{"formula": "unsupported (001) nanosheet comprising 6 cationic layers of orthorhombic Pca21-Hf0.5Zr0.5O2", "case": "polar axis c, Hf and Zr in alternate planes, with 1 × (F⁻ added on the positive face and H⁺ added on the negative face) per 26 Å² cell", "xc": "one-shot HSE06 on r²SCAN+rVV10 orbitals and geometries", "remark": "this method missed its lab check; sensitive to the arrangement of H; the k-mesh can miss a band edge", "ionisation energy from the bulk band edge (polarisation's positive face) [eV]": 7.49, "IP (bulk VBM, P⁻ surface) [eV]": 7.50}
{"formula": "substrate-free HfO2 film 8 cation layers thick, cut parallel to the (001) plane of the tetragonal P42/nmc crystal", "case": "indexed on a 3.6 × 3.6 × 5.2 Å cell, bare", "xc": "one-shot HSE06 on r²SCAN+rVV10 orbitals and geometries", "remark": "this method missed its lab check; the k-mesh can miss a band edge", "E_vac − E_VBM(bulk) averaged over both surfaces [eV]": 9.07}
{"formula": "a free-standing (001) film of 6 cation layers cut from monoclinic (P21/c) ZrO2", "case": "2×1 cell, bare", "xc": "one-shot HSE06 on r²SCAN+rVV10 orbitals and geometries", "remark": "this method missed its lab check; the k-mesh can miss a band edge", "E_vac − E_VBM(bulk) averaged over both surfaces [eV]": 9.04}
{"formula": "unsupported ultrathin film of alpha-phase Al2O3 (corundum, R-3c) consisting of 6 cation layers parallel to (11-20)", "case": "indexed on a 4.8 × 4.8 × 13.0 Å cell, with 5 H2O taken up on each face per 36 Å² cell", "xc": "r²SCAN+rVV10", "remark": "the same calculation in HSE06 missed its lab check; some molecules are loosely bound and turn easily; sensitive to the arrangement of H; the k-mesh can miss a band edge", "E_vac − E_VBM(bulk) averaged over both surfaces [eV]": 7.32}